2H-YCuO2 (P63/mmc), (11-20) surface, 3.5 Å film / DFT-HSE06 / surface energy: 0.81 J/m2
orthorhombic Ca1 Cu1 In2 (Cmcm), Sr substitutional on Ca (Sr(Ca)), 1 of 8 replaced / DFT-HSE06 / density of states within about 0.4 eV of the Fermi level: 0.272 states/eV per atom
monoclinic ordered Sc1.5Al1.5NO3 (C2/m), Mn substitutional on Sc (Mn(Sc)) (4-fold site), 1 of 6 replaced / AM05 / net spin moment of the cell: 4 μB / largest spin moment on one atom: 3.609 μB
tetragonal Cu4 Pd4 Pt1 (I4/mmm), (110) face, 11.4 Å thick film / r2SCAN+SOC (remark: doubtful: it includes the strain energy of another functional's geometry) / surface energy: 1.66 J/m2
Lu3Pd4 (R-3), Au substituting for Pd (site 2 of 3), 1 in 16 / DFT-r2SCAN / density of states within about 0.4 eV of the Fermi level: 0.463 states/eV per atom
RhTeBr, neutral Te vacancy in a sheet, 36-atom cell / DFT-r2SCAN (remark: doubtful: the moment doesn't fit the electron count, so bands are partly filled on this k-mesh) / net spin moment of the cell: 1 μB / largest spin moment on one atom: 0.464 μB
dittmarite-type KH2MnPO5 / PBEsol+U (remark: not the ground state) / hole mass (harmonic mean over directions): 2.137 m_e / largest spin moment on one atom: 4.676 μB
monoclinic Mg2 Si2 Y1 (P2/m), Sb substitutional on Si (Sb(Si)), 1 of 12 replaced / mBEEF / density of states within about 0.4 eV of the Fermi level: 0.313 states/eV per atom
chalcopyrite GaAlAs2 (I-42d), (110) surface, 10.0 Å film / mBEEF (remark: doubtful: it includes the strain energy of another functional's geometry) / surface energy: 0.77 J/m2
MnAg2Au6Cu2 (C2/m) / DFT (LDA) (remark: doubtful: it includes the strain energy of another functional's geometry) / energy of mixing from MnAu8Cu2 and MnAg8Cu2 in the C2/m structure: -15.18 meV/atom
hexagonal Bi3 Ca5 O12 (P-62m), neutral vacant Bi site (Va(Bi)), relative to the pure elements, supercell of 40 atoms / DFT-HSE06 (remark: doubtful: it includes the strain energy of another functional's geometry) / formation energy: 6.69 eV
trigonal Ca1 Cd1 Cl2 H2 O2 (P3m1) / DFT-HSE06 / lattice constant a: 3.767 Å / lattice constant c: 10.32 Å
B2 TiRu (Pm-3m), Pb substituting for Ru, 25% Pb / WC / density of states within about 0.4 eV of the Fermi level: 0.877 states/eV per atom
monoclinic Hf1 N7 Zr6 (C2/m) / r2SCAN+D3(BJ) / density of states within about 0.4 eV of the Fermi level: 0.303 states/eV per atom
Ti9InPd17 (I4mm) / DFT-r2SCAN / density of states within about 0.4 eV of the Fermi level: 0.529 states/eV per atom
rhombohedral Au1 Co2 Si4 (R-3m), Ge substitutional on Si (Ge(Si)) (10-fold site), 1 of 16 replaced / AM05 (remark: doubtful: it includes the strain energy of another functional's geometry) / substitution energy: 0.89 eV
rhombohedral Al2 As5 B1 Ga2 (R3m), (11-20) face, 5.8 Å thick film / DFT-r2SCAN / surface energy: 0.68 J/m2
tetragonal ordered Ge0.5Si0.5NbSb (P-4m2) / DFT-r2SCAN / lattice constant a: 3.691 Å / lattice constant c: 8.229 Å
K2RuF2Cl4 (C2/m), neutral Ru interstitial, 36-atom cell, from the pure elements / DFT-HSE06 (remark: doubtful: it includes the strain energy of another functional's geometry) / formation energy: 1.93 eV
cotunnite lead chloride, (001) face, 10.0 Å thick film / TASK / ionization energy: 7.63 eV
monoclinic Ag6 Au1 Zn2 (C2/m), (001) face, 9.5 Å thick film / HISS / density of states within about 0.2 eV of the Fermi level: 0.284 states/eV per atom
CdInPSe (R3m), (11-20) surface, 10.5 Å film / DFT-PBEsol / ionization energy: 5.44 eV
rhombohedral B2 Ga3 N1 P4 (R3m) / DFT-PBEsol / volume: 14.7 Å³/atom
rhombohedral Al7 As1 P6 (R3m), neutral vacant Al site (Va(Al)) (site 6 of 7), supercell of 56 atoms / DFT-r2SCAN (remark: doubtful: the moment doesn't fit the electron count, so bands are partly filled on this k-mesh) / net spin moment of the cell: 1.222 μB / largest spin moment on one atom: 0.389 μB